First-principles data

MgGa$_2$GeO$_6$ (space group P2$_1$/c) by r2SCAN → magnetization M 0.00 μ_B/atom
P6/mmm TaB2(10-11) on P42/nmc HfO2(100) by r²SCAN+rVV10 (remark: this method failed a lab check: work of separation) → separation work 1.68 J/m2
film of Rb$_2$S(111) [Fm$\bar{3}$m] on RbCl(100) [Fm$\bar{3}$m] by r²SCAN+rVV10 → separation work 0.236 J/m2, minimum interfacial distance 3.20 Å, interfacial dipole -0.847 eV
film of MoS$_2$(0001) [P6$_3$/mmc] on MgPdF$_6$(01$\bar{1}$2) [R$\bar{3}$] by r²SCAN+rVV10 → separation work 0.257 J/m2, minimum interfacial distance 2.78 Å, interfacial dipole -1.72 eV
Re(0001) [P6$_3$/mmc] on a PrAlO$_3$(0001) [R$\bar{3}$c] substrate by r²SCAN+rVV10 with HSE06 band edges (remark: this method failed a lab check: a barrier's change between two metals on one substrate; 4f levels left out) → Schottky barrier Φ$_n$ 1.39 eV, Schottky barrier Φ$_p$ 4.05 eV
LaFeO$_3$(100) [Pnma]/Li$_2$S(110) [Fm$\bar{3}$m] by r²SCAN+rVV10 with HSE06 band edges → valence band offset ΔE$_v$ (positive if lower in Li$_2$S) -0.936 eV, conduction band offset ΔE$_c$ (positive if lower in Li$_2$S) -1.60 eV
Pm-3m VIr3(110) on P63/mmc C(0001) by r²SCAN+rVV10 → separation work 0.928 J/m2, minimum interfacial distance 2.25 Å, contact potential difference Φ(VIr$_3$) − Φ(C) 0.476 eV
Fm-3m TiN(100) on Pn-3m SiC2N4(100) by r²SCAN+rVV10 with HSE06 band edges (remark: this method failed a lab check: a barrier's change between two metals on one substrate) → Schottky barrier Φ$_n$ 2.48 eV, Schottky barrier Φ$_p$ 3.09 eV
CdP$_2$(100) [Pna2$_1$]/BP(110) [F$\bar{4}$3m] by r²SCAN+rVV10 with HSE06 band edges → valence band offset ΔE$_v$ (positive if lower in BP) -0.0430 eV, conduction band offset ΔE$_c$ (positive if lower in BP) 0.124 eV
monolayer SnSe on a Ta(111) electrode by r²SCAN+rVV10 (remark: the sheet didn't stay whole) → W$_{ad}$ (unrelaxed) 4.33 J/m2, interface distance d 1.48 Å, contact work function 3.88 eV, sheet-induced vacuum level shift 0.587 eV
F-43m LiAlSi(110) on R-3m Ba2NF(10-14) by r²SCAN+rVV10 with HSE06 band edges → valence band offset ΔE$_v$ (positive if lower in Ba$_2$NF) 1.64 eV, conduction band offset ΔE$_c$ (positive if lower in Ba$_2$NF) 0.266 eV
Mg$_2$Ge(111) [Fm$\bar{3}$m]/PbSe(111) [Fm$\bar{3}$m] by r²SCAN+rVV10 with HSE06 band edges → valence band offset ΔE$_v$ (positive if lower in PbSe) 0.700 eV, conduction band offset ΔE$_c$ (positive if lower in PbSe) 0.810 eV